CrZnO₂ (R-3m), in the unit cell of MoZnO₂ by LDA -> net magnetic moment 0.6 μB/atom